formula; case; theory; remark; result
hydroxylated monoclinic HfO2(-111) surface with 2.3 terminal and 2.3 bridging OH groups per nm²; "reaction Ru(dmbd)(CO)3 → RuC9H10O3* (in which the surface's O-H bond parts; Ru(dmbd)(CO)3 = tricarbonyl(2,3-dimethylbutadiene)ruthenium), cell footprint 1.31 nm², gas pressure set to 10 Pa"; transition-state theory on rev-vdW-DF2//r²SCAN+rVV10; "this method missed its lab check on sticking probabilities; the product can fall back, so it assumes a further step that takes 1 s"; "common logarithm of the net per-site reaction rate in s⁻¹ at 150 °C, competition from other reactions ignored -9.7; common logarithm of the net per-site reaction rate in s⁻¹ at 250 °C, competition from other reactions ignored -11.0; common logarithm of the net per-site reaction rate in s⁻¹ at 350 °C, competition from other reactions ignored -11.8; common logarithm of the net per-site reaction rate in s⁻¹ at 450 °C, competition from other reactions ignored -12.4"
amorphous SiO2 with 4.1 OH per 100 Å² of surface; "reaction O-H* + MoCl5 → O-MoCl4* + HCl at a full inhibitor layer of (dimethylamino)dimethyl(octyl)silane (bound by SiMe2(nOct)(NMe2) + H* → SiC10H23* + C2H7N; 2.8 per nm²), cell footprint 1.45 nm², gas pressure set to 10 Pa"; transition-state theory on HSE06-D3(BJ)//r²SCAN+rVV10; "not checked against measurements; a higher saddle may lie on the way; an unconfirmed saddle; one patch of a glass that a learned potential made; the separated products may be too high; the slab has a lower form; with estimated vibrations"; "common logarithm of the net per-site reaction rate in s⁻¹ at 250 °C, competition from other reactions ignored -25.5; common logarithm of the net per-site reaction rate in s⁻¹ at 400 °C, competition from other reactions ignored -19.9; common logarithm of the net per-site reaction rate in s⁻¹ at 550 °C, competition from other reactions ignored -16.4"
TiN (100), bare; "reaction NiCp2 → Ni(C5H5)* + C5H5* (NiCp2 = bis(cyclopentadienyl)nickel) at a full inhibitor layer of aniline (bound by aniline → C6H6N* + ½ H2; 4.5 per nm²), less one molecule per cell,, cell footprint 1.78 nm², gas pressure set to 10 Pa"; transition-state theory on optB88-vdW//r²SCAN+rVV10; "not checked against measurements; from a constrained structure, not a true saddle; the final products' energy is unknown; with estimated vibrations"; "common logarithm of the net per-site reaction rate in s⁻¹ at 150 °C, competition from other reactions ignored -32.0; common logarithm of the net per-site reaction rate in s⁻¹ at 250 °C, competition from other reactions ignored -25.9; common logarithm of the net per-site reaction rate in s⁻¹ at 350 °C, competition from other reactions ignored -21.7"